Simulation summary

- Ru3W (I4/mmm): DFT (r2SCAN) Fermi-level DOS projected onto W 5d orbitals (per eV per W atom) 0.41, Fermi-level DOS projected onto Ru 4d orbitals (per eV per Ru atom) 0.80